- Sr-Pt-Cu compound Sr₂PtCu in #160: r2SCAN+rVV10 resistivity–mean free path product along the worst axis 20.8 ×10⁻¹⁶ Ω m²
- Tl₂ScPuS₄ (thallium scandium plutonium sulfide) in #10: r2SCAN+rVV10 abs(m_spin) on Pu (SOC) 4.49 Bohr magnetons
- U2PtSb4 in P-4m2: r2SCAN+rVV10 nearest-neighbour Pt–Sb distance 2.64 Å, first-neighbor distance r(Sb–Sb) 3.10 Å, nearest-neighbour U–Pt distance 3.12 Å
- NH₄BPO₄F in #198: r2SCAN shifted to the HSE06 gap n(0) 1.51, high-frequency dielectric constant 2.27, refractive index at 589 nm 1.51, Abbe's number 95, direct absorption onset at α = 1 μm⁻¹ 8.11 eV, computed absorption threshold measured from the band-gap energy 0.30 eV
- Pb2CdSnCl8 in P2/m: HSE06 computed band gap Eg 3.47 eV
- C7H5NOS in P-1: r2SCAN+SOC Eg (r2SCAN+SOC) 2.92 eV
- C₄H₄ILiO₅ in #14: r2SCAN+rVV10 magnitude of the I quadrupole coupling constant 1877 MHz, highest I NQR frequency 557 MHz
- TaF₅ (tantalum fluoride) in #12: r2SCAN+rVV10 b-axis electron effective mass 3.2 m0, me* (17° from [100]) 3.2 m0, effective electron mass at 17° to the ab-plane normal 38 m0
- WNi5Pt6 in Immm: r2SCAN mean Bader atomic volume of tungsten 12.2 Å³, mean Bader atomic volume of nickel 10.1 Å³, mean Bader atomic volume of platinum 16.4 Å³
- La₂O₂(O₂) in #12: r2SCAN me* 1.50 m0
- Na₃AgU₂Se₆ (sodium silver uranium selenide) in #12: r2SCAN+rVV10 Bader partial charge averaged over Na sites 0.86 e, Bader partial charge averaged over Ag sites 0.42 e, Bader partial charge averaged over U sites 1.96 e, Bader partial charge averaged over Se sites -1.15 e
- KMnPuCl6 in P-31c: r2SCAN+U magnitude of the Mn quadrupole coupling constant 1.21 MHz, highest Mn NQR frequency 0.342 MHz, principal EFG component Vzz at the Cl site -5.11 ×10²¹ V/m², asymmetry parameter of the electric field gradient at Cl 0.45, magnitude of the Cl quadrupole coupling constant 10.1 MHz, highest Cl NQR frequency 5.21 MHz
- Rb₂LiAlP₂ (rubidium lithium aluminum phosphide) in #72: r2SCAN+rVV10 hole effective mass along [001] 1.2 m0, a-axis hole mass mh,a 1.4 m0
- AuNb₂Te₄ (gold niobium telluride) in #156: r2SCAN+rVV10 abs. cross section per particle volume (small sphere in water, 400–700 nm) 8.9 μm²/μm³, abs. cross section per particle volume (small sphere in water, 700–1350 nm) 2.3 μm²/μm³
- SrLa2In9 in P4/mmm: r2SCAN width of the energy range where the principal components of Re ε differ in sign 0.00 eV, average imaginary part of the interband relative permittivity (800–2500 nm) 47
- Sm₃Os₂O₁₀ (samarium osmium oxide) in #2: r2SCAN nearest-neighbour Os–O distance 1.87 Å, nearest-neighbour Sm–O distance 2.32 Å
- Ba-Pd compound Ba₂Pd in #186: r2SCAN+rVV10 reflectivity at 450 nm 33 %, reflectivity at 550 nm 46 %, reflectivity at 633 nm 45 %, reflectivity at 650 nm 44 %
- La₅AgTi₂O₇S₅ in #62: r2SCAN+SOC hole-band spin splitting 0.00 meV, linear spin-splitting coefficient for holes 0.00 eV Å, conduction-electron spin splitting 0.00 meV, spin-splitting coefficient αCB 0.00 eV Å
- Y-Sc-Cu compound Y₂ScCu₃ in #123: r2SCAN reflectivity at 450 nm 33 %, reflectivity at 550 nm 40 %, reflectivity at 633 nm 48 %, reflectivity at 650 nm 52 %
- Rb3HCl2 in P-3m1: r2SCAN+rVV10 volume per atom 32.4 Å³/atom
- CsTl2Sb in Cmcm: r2SCAN+rVV10 computed band gap Eg 0.00 eV
- Sn₄S₅ (tin sulfide) in #87: r2SCAN+rVV10 single-crystal elastic constant C16 -13.8 GPa
- Y₅AgS₈ (yttrium silver sulfide) in #82: r2SCAN nearest-neighbour Y–S distance 2.72 Å, nearest-neighbour Ag–S distance 2.75 Å
- V-Ru-Rh-Zn compound VRuRhZn in #216: r2SCAN Bader partial charge averaged over V sites 1.24 e, Bader partial charge averaged over Ru sites -0.69 e, Bader partial charge averaged over Rh sites -0.85 e, Bader partial charge averaged over Zn sites 0.29 e
- Rb₂SbBr₅ in #107: r2SCAN+rVV10 E(VB) − E(VB−1) 0.40 eV
- C₅H₈F₄N₂O in #15: r2SCAN+rVV10 shifted to the HSE06 gap principal refractive index at 589 nm (axis inclined 13° to c) 1.55, refractive index nb at 589 nm 1.57, refractive index for 589 nm light polarised at an angle of 30° to the a-axis 1.60
- PbErInCl₆ (lead erbium indium chloride) in #163: r2SCAN+rVV10 number of 5p electrons per indium atom in filled states 0.7, number of 3p electrons per chlorine atom in filled states 5.4, occupied Cl 3p band centre relative to the VBM -2.68 eV
- Y₃GaSi (yttrium gallium silicide) in #65: r2SCAN width of the energy range where the principal components of Re ε differ in sign 0.00 eV, average imaginary part of the interband relative permittivity (800–2500 nm) 33
- YB₅O₉ in #14: r2SCAN principal EFG component Vzz at the Y site -5.44 ×10²¹ V/m², asymmetry parameter of the electric field gradient at Y 0.75
- Li-Ca-Sn compound LiCaSn in #187: r2SCAN volume per atom 25.0 Å³/atom
- K2Sc2HfSe6 in C2/m: r2SCAN+rVV10 computed spin-orbit-corrected direct band-gap energy 2.01 eV
- Ti4MnIr5 in P4/mmm: r2SCAN abs(m_spin) on Mn (SOC) 3.97 Bohr magnetons, net spin magnetisation including spin-orbit coupling 5.23 μB per formula unit